DFT results

r2SCAN+U run on Ba2SrCr2O6 (No. 139) finished: ΔEf = -2.72 eV atom⁻¹
DFT-r2SCAN run on Y3Mg3Ir2Zn (P-62m) finished: ΔEf = -0.56 eV atom⁻¹
DFT-r2SCAN run on Pd3AgZn (No. 12) finished: ΔEf = -0.30 eV atom⁻¹
DFT-r2SCAN run on Na2ScInS4 (No. 10) finished: ΔEf = -1.54 eV atom⁻¹
r2SCAN+U run on Cs2UBr6Cl (No. 148) finished: ΔEf = -1.69 eV atom⁻¹
r2SCAN+rVV10 run on C18H20N2S2 (No. 2) finished: ΔEf = -0.01 eV atom⁻¹
DFT-r2SCAN run on Ti3SiC (No. 63) finished: ΔEf = -0.87 eV atom⁻¹
DFT-r2SCAN run on CsHgF5 (No. 74) finished: ΔEf = -1.67 eV atom⁻¹
DFT-r2SCAN run on Ba2PdGa5 (No. 63) finished: ΔEf = -0.53 eV atom⁻¹
DFT-r2SCAN run on Ag2Zn2Ga7 (C2/c) finished: ΔEf = 0.07 eV atom⁻¹
DFT-r2SCAN run on ordered LaMg1.5Zn1.5 (No. 160) finished: ΔEf = -0.28 eV atom⁻¹
DFT-r2SCAN run on K2SiO2S (No. 2) finished: ΔEf = -2.12 eV atom⁻¹
DFT-r2SCAN run on Pm6ZnSi2S14 (P3) finished: ΔEf = -1.88 eV atom⁻¹
DFT-r2SCAN run on V2Ir3Ga (No. 123) finished: ΔEf = -0.55 eV atom⁻¹
DFT-r2SCAN run on Ti6PdAl3 (No. 11) finished: ΔEf = -0.39 eV atom⁻¹
r2SCAN+U+rVV10 run on Rb2Mn2InCl7 (No. 139) finished: ΔEf = -1.75 eV atom⁻¹